Simulation summary

Ag<sub>8</sub>Ge [I4/mmm, no. 139]
functional: BEEF-vdW
remark: doubtful: it includes the strain energy of another functional's geometry
energy of formation: 0.07 eV/atom

Sn<sub>3</sub>PtS<sub>4</sub>Se<sub>4</sub> [P3m1, no. 156], Ga incorporated on the Sn sublattice (Ga<sub>Sn</sub>) (site 1 of 3), 1 of 9 replaced
functional: DFT-HSE06
remark: doubtful: it includes the strain energy of another functional's geometry
substitution energy: 0.63 eV

Ge11Si [C2], neutral Ge vacancy (site 4 of 6), 48-atom cell, Si-rich
functional: DFT-PBEsol
remark: doubtful
defect formation energy: 2.08 eV

ordered Mg<sub>0.5</sub>Zn<sub>0.5</sub>Se(010) slab [Pmc2<sub>1</sub>, no. 26], 14.2 Å thick layer
functional: DFT-HSE06
surface energy: 0.44 J/m2

W<sub>3</sub>Se<sub>2</sub>Te<sub>4</sub> [P3m1, no. 156], Sb incorporated on the Se sublattice (Sb<sub>Se</sub>) (site 2 of 2), 1 of 8 replaced
functional: rVV10
substitution energy: 1.72 eV

ordered Ge<sub>0.6</sub>Si<sub>0.4</sub> [Imm2, no. 44], neutral missing Ge atom (v<sub>Ge</sub>) (site 3 of 6), supercell of 30 atoms, under germanium-rich conditions
functional: DFT-HSE06
remark: doubtful: it includes the strain energy of another functional's geometry
defect formation energy: 3.82 eV

Bi<sub>7</sub>SbP<sub>6</sub>Se<sub>2</sub> [Cm, no. 8]
functional: DFT-HSE06
volume: 26.3 Å³/atom

trirutile ZnTa<sub>2</sub>O<sub>6</sub>, Mn incorporated on the Ta sublattice (Mn<sub>Ta</sub>), 1 of 8 replaced
functional: DFT-HSE06
remark: doubtful: the moment doesn't fit the electron count, so bands are partly filled on this k-mesh
calculated widest gap near the Fermi level: 2.564 eV
calculated gap between filled and empty levels: 0.000 eV
net spin moment of the cell: 2.25 μB
largest spin moment on one atom: 2.980 μB
measured: undoped ZnTa2O6 (Pbcn): band gap = 4.36 eV

FePd<sub>4</sub>(110) slab [I4/m, no. 87], 12.9 Å thick layer
functional: DFT-r2SCAN
net moment: 0.93 μB/atom

Ba<sub>2</sub>Ag<sub>2</sub>AsSb [P-6m2, no. 187], neutral missing As atom (v<sub>As</sub>), 24-site supercell
functional: DFT-HSE06
remark: doubtful
net spin moment of the cell: 0.500 μB
largest spin moment on one atom: 0.026 μB

CaZn<sub>2</sub>Al<sub>2</sub> [Cmme, no. 67], Tl incorporated on the Al sublattice (Tl<sub>Al</sub>) (5-fold site), 1 of 12 replaced
functional: DFT-PBEsol
density of states within about 0.4 eV of the Fermi level: 0.343 states/eV per atom

Mg<sub>2</sub>WRh<sub>3</sub> [P4/mmm, no. 123], neutral antisite W on the Mg sublattice (W<sub>Mg</sub>), 24-site supercell
functional: DFT-HSE06
density of states within about 0.4 eV of the Fermi level: 0.404 states/eV per atom